With HSE06, we obtain for interstitial O near the interface of amorphous Al2O3 on bixbyite In2O3(001) (0.0 Å into the amorphous Al2O3 from interface 2, bonded to 2 Al + 1 O at charge +2, bonded to 4 In at charge -2) (remark: one site in one model; a metastable level; not converged with the cell's size; this method missed its lab check) a transition level above valence band of bixbyite In2O3 (+2/+1) of 1.62 eV, a transition level below conduction band of bixbyite In2O3 (+2/+1) of 0.99 eV, a transition level above valence band of amorphous Al2O3 (+2/+1) of 1.15 eV and a transition level below conduction band of amorphous Al2O3 (+2/+1) of 4.29 eV.